DFT results

| formula | case | functional | remark | result |
|---|---|---|---|---|
| SiO2 on polar GaN surfaces | N vacancy (charge 0; spin moment 1 μB; 1.3 Å into the GaN from the interface at the Ga face (0001) of GaN; nearest its centre are O at 0.2 Å, Ga at 2.0 Å and Ga at 2.0 Å) in a stack | PBEsol on HSE06 geometries | atoms' shifts narrowly missed their lab check; one small model of the interface; atoms move off their sites | defect-induced N 1s core-level binding energy shift (initial-state approximation, single atom at 3.1 Å from the defect centre, lower-valued of 2 groups there) -0.16 eV; initial-state N 1s core-level shift (CLS) in binding energy due to the defect for a single atom at 3.1 Å from its centre (higher in value of 2 inequivalent sites there) 0.17 eV; defect-induced N 1s BE shift without final-state effects (mean of 3 atoms 3.2 Å from the defect center, lower signed value of the 2 site types there) 0.10 eV; mean initial-state N 1s core-electron binding energy shift (ΔCEBE) induced by the defect on 2 atoms lying 3.2 Å from its centre, the higher in value of 2 classes at that radius 0.15 eV; defect-induced initial-state ΔE_B(O 1s) for one atom at a distance of 3.2 Å from the defect center 0.18 eV; defect-induced N 1s core-level binding energy shift (initial-state approximation, single atom at 3.3 Å from the defect centre, lower-valued of 2 groups there) -0.25 eV |
| SiO2 with an underlying Si3N4 layer | N dangling bond (backed by two Si) (charge -1; 4.4 Å into the amorphous Si3N4 from the interface; nearest its centre are N at 0.0 Å, Si at 1.6 Å and Si at 1.6 Å) in a stack | PBEsol on HSE06 geometries | atoms' shifts narrowly missed their lab check; one small model of the interface | initial-state N 1s core-level shift (CLS) in binding energy due to the defect for a single atom at 2.9 Å from its centre (higher in value of 2 inequivalent sites there) -0.56 eV; defect-induced initial-state ΔE_B(Si 2p) for one atom at a distance of 2.9 Å from the defect center -0.62 eV; defect-induced initial-state ΔE_B(N 1s) for one atom at a distance of 3.0 Å from the defect center -0.62 eV; defect-induced initial-state ΔE_B(N 1s) for one atom at a distance of 3.2 Å from the defect center -0.68 eV; defect-induced initial-state ΔE_B(Si 2p) for one atom at a distance of 3.2 Å from the defect center -0.51 eV; defect-induced initial-state ΔE_B(N 1s) for one atom at a distance of 3.3 Å from the defect center -0.55 eV |
| amorphous SiO2 sandwiched between TiN(001) electrodes with 1.7 additional O atoms/nm² | H on O's site (2.0 Å into the amorphous SiO2 from the electrode's outer plane; nearest its centre are H at 0.0 Å, Si at 1.5 Å and Ti at 2.1 Å) in a stack | PBEsol on r²SCAN geometries | atoms' shifts narrowly missed their lab check; one small model of the interface | defect-induced initial-state ΔE_B(N 1s) for one atom at a distance of 2.7 Å from the defect center 0.20 eV; defect-induced initial-state ΔE_B(N 1s) for one atom at a distance of 2.8 Å from the defect center 0.09 eV; defect-induced initial-state ΔE_B(O 1s) for one atom at a distance of 2.8 Å from the defect center -0.22 eV; defect-induced initial-state ΔE_B(Si 2p) for one atom at a distance of 2.9 Å from the defect center -0.73 eV; defect-induced initial-state ΔE_B(O 1s) for one atom at a distance of 2.9 Å from the defect center -0.07 eV; defect-induced initial-state ΔE_B(N 1s) for one atom at a distance of 2.9 Å from the defect center -0.06 eV |